Calculated properties

[AM05] trigonal In5AlP4As2 [P3m1] (remark: doubtful: it includes the strain energy of another functional's geometry): E_f = -0.24 eV/atom